formula, symmetry, theory, volume per atom [Å³/atom]
Sr2Au3Ge5, Ibam, DFT-PBE, 22.3
Hf6RuBe22, Fm-3m, DFT-r2SCAN, 10.9
SnCuTi, "P6_3mc, hexagonal", r2SCAN+rVV10, 16.6
PdHgCs2Br6, "I4/mmm, tetragonal", rev-vdW-DF2, 33.6